formula, theory, remark, φBn [eV], φBp [eV]
Im-3m Ta(110) on F-43m ZnTe(110), r2SCAN+rVV10 with HSE06 band edges, this method failed a lab check: a barrier's change between two metals on one substrate, 0.690, 1.34